DFT results

We ran PBEsol ΔSCF on r2SCAN+rVV10 geometries on a surface O atom (bonded to 4 Zn; 1.7 Å below the surface's top heavy atom; one of 6 alike) of (0001) face of wurtzite-structure ZnO after hydroxylation, carrying 5.6 OH bridges per nm² (remark: the slab has an unscreened polarization field) and found that its vacuum-referenced O 1s core-level binding energy calibrated against one experimental peak is 533.51 eV.
When the reaction O-H* + Ru(dmbd)(CO)3 → O-Ru(CO)3(dmbd·H)* (Ru(dmbd)(CO)3 = tricarbonyl(2,3-dimethylbutadiene)ruthenium) at a full inhibitor layer of bis(dimethylamino)dimethylsilane (bound by SiMe2(NMe2)2 + H* → SiC4H12N* + C2H7N; 0.7 per nm²) on methylated amorphous SiO2 (a model of SiOCH), with 2.8 Si-CH3 and 1.4 OH per nm² (1.45 nm² cell, gas at 10 Pa) is calculated with transition-state theory on optB88-vdW//r2SCAN+rVV10 (remark: not checked against measurements; one patch of a glass that a learned potential made; the product can fall back, so it assumes a further step that takes 1 s; the slab may have a lower form; with estimated vibrations), the common logarithm of the net per-site reaction rate in s⁻¹ at 150 °C, competition from other reactions ignored is -35.9, the common logarithm of the net per-site reaction rate in s⁻¹ at 250 °C, competition from other reactions ignored is -32.0 and the common logarithm of the net per-site reaction rate in s⁻¹ at 350 °C, competition from other reactions ignored is -29.3.
When N at a substitutional site paired with Al at a substitutional site (NSi–AlSi) in diamond cubic elemental silicon (charge 0, C3v symmetry, atom: the defect's N, with 3 Si and 1 Al as neighbours) is calculated with PBEsol at r2SCAN's lattice, the Einstein frequency along the stiffest axis (all other atoms fixed, 64-site supercell, single k-point) is 447 1/cm.
We ran r²SCAN on a Ga atom (neighbours O at 1.91, 1.91, 1.95, 1.98 and 2.04 Å; H at 1.91 Å; nearest metal Ga at 2.79 Å; 1.91 Å from the defect) at interstitial H (charge 0; as H on metal; nearest metals Zn at 1.7 Å, Ga at 1.9 Å, Ga at 2.6 Å, Zn at 2.8 Å and Ga at 3.4 Å) in amorphous Ga-Zn-O with Ga:Zn = 2:1 (remark: a learned potential made the glass; the structure isn't a minimum in HSE06; this form is never the stable one in HSE06) and found that its integrated s spin density within the atom's PAW sphere is -0.007 electrons, its l = 1 projected spin population in the atom's PAW augmentation sphere is 0.000 electrons and its d-projected spin population within the atomic PAW sphere is 0.018 electrons.
We ran RPBE ΔSCF on r2SCAN+rVV10 geometries on a C atom (bonded to 2 H and C, and to 2 Ru of the surface) of intact adsorbed C2H4 on bare, unpassivated (110) RuAl (surface coverage 1.00 nm⁻²) (remark: not checked against measurements) and found that its chemical shift of the carbon 1s binding energy relative to C with 2 H and one C as neighbours in C2H4 vapour after adding the work function of the surface without adsorbate is -1.74 eV.
We ran RPBE//rev-vdW-DF2 on WCl_ads → W_ads + Cl_ads on tetragonal-phase WSi2(112), Si-terminated and found that its forward barrier E_a,fwd, referenced to the adsorbed reactant is 1.49 eV.
We ran LAK on r2SCAN geometries on an O atom (bonded to 2 In and 1 Ga; 3.92 Å from the defect) at interstitial H (charge -1; as H on metal; nearest metals In at 1.9 Å, In at 2.0 Å, Zn at 2.5 Å, Ga at 2.7 Å and Zn at 3.1 Å) in a-InGaZnO (In:Ga:Zn = 2:2:1) (remark: such values missed their lab check; a learned potential made the glass; usually not the lowest form at this charge; includes a lasting rearrangement of the glass) and found that its nuclear quadrupole coupling constant C_Q of ¹⁷O is 3.91 MHz.
We ran optB88-vdW//rev-vdW-DF2 on the reaction AlCl2* + NiCl2* → AlCl3* + NiCl* on the Al/Ni-terminated NiAl(110) surface (remark: the same calculation in rev-vdW-DF2 missed its lab check; the saddle is only one stage's, and another may be higher; DFT didn't follow the whole path) and found that its activation energy E_a (reference: reactants adsorbed separately) is 0.24 eV.
We ran ωB97M-V//r2SCAN+rVV10 on the reaction In* + 3 F* + 3 HI(g) → In vacancy + InI3(g) + 3 HF(g) at a top In atom (originally bonded to 6 F) on InF3(01-12) (1.17 nm² cell) (remark: r2SCAN+rVV10 missed its lab check on which materials etch) and found that its net reaction energy per atom removed is 1.97 eV.
When Al-site As (AsAl) in wurtzite aluminium nitride (space group P63mc) (charge state +2, free-carrier scattering neglected, defect concentration 1 × 10²⁰ cm⁻³, directionally averaged) is calculated with HSE06 (partly with r2SCAN force constants) + T-matrix and Boltzmann transport (remark: the same calculation in r2SCAN missed its lab check on dopants that give free carriers; the defect's scattering is probably a little low), the lattice contribution to the thermal conductivity at 200 K is 276 W/m·K, the lattice contribution to the thermal conductivity at 400 K is 136 W/m·K and the lattice contribution to the thermal conductivity at 600 K is 93.4 W/m·K.
When the gas-phase reaction e + SiH2ClBr → SiH2Cl + Br⁺ + 2e is calculated with B2GP-PLYP-D3(BJ)//ωB97X-D3(BJ) (remark: not checked against measurements), the thermochemical threshold at 0 K is 15.60 eV.
When the reaction Ru(EtCp)(dmpd) → Ru(EtCp)* + dmpd* (Ru(EtCp)(dmpd) = (2,4-dimethylpentadienyl)(ethylcyclopentadienyl)ruthenium) at a full inhibitor layer of butanethiol (bound by BuSH → C4H9S* + ½ H2; 5.6 per nm²) on pristine (100) surface of TiN (1.78 nm² supercell, gas pressure 10 Pa) is calculated with transition-state theory on rev-vdW-DF2//r2SCAN+rVV10 (remark: not checked against measurements; a surface atom is drawn up, over an unknown barrier; from a constrained structure, not a true saddle; its electronic state is in doubt; the inhibitors move aside, over an unknown barrier; the reference layer relaxed to a lower form; the top may be a constrained point on the way into the layer; with estimated vibrations), the log10 of the first-order rate constant for reaction of the adsorbed species, in s⁻¹, at 250 °C is -67.5.
We ran rev-vdW-DF2//r2SCAN+rVV10 on the reaction [C4H9O3P]H* + Hf(MeCp)2Me(OMe) → [C4H9O3P]Hf(MeCp)2(OMe)* + CH4 (Hf(MeCp)2Me(OMe) = methoxo(methyl)bis(methylcyclopentadienyl)hafnium) at a full inhibitor layer of butylphosphonic acid (bound by BuPO3H2 + OH* → PC4H10O3* + H2O; 3.3 per nm²), less one molecule per cell, on amorphous HfO2 with 6.7 OH/nm² (lateral cell area: 1.19 nm²) (remark: not checked against measurements; an unconfirmed saddle; one patch of a glass that a learned potential made) and found that its transition-state level, with the zero of energy at the separated reactants is 0.02 eV and its reaction barrier from the adsorbed state is 1.06 eV.
We ran r2SCAN-D4//ωB97X-D3(BJ) on gaseous Bi(SH)2 (name: bis(sulfanyl)bismuth) (remark: not checked against measurements) and found that its ionisation energy (vertical) is 7.59 eV, its adiabatic ionisation energy is 7.27 eV, its E(neutral) − E(anion) with both at the neutral equilibrium geometry is 1.52 eV, its adiabatic electron affinity E_ea is 1.88 eV and its first VDE of the corresponding monoanion is 2.00 eV.
When the gas-phase reaction Al(CH3CH(CH2)CH3)Br2 → Al(CH3CHCH2)Br2 + CH3 is calculated with ωB97M(2)//PBE0-D3(BJ) (remark: not checked against measurements), the enthalpy of reaction at 298 K is 338.3 kJ mol⁻¹.
When HCOOH* + I* → HCOO* + HI* on Mo(321) is calculated with rev-vdW-DF2 (remark: not checked against measurements), the energy change of the surface reaction, each species adsorbed on its own is 1.07 eV.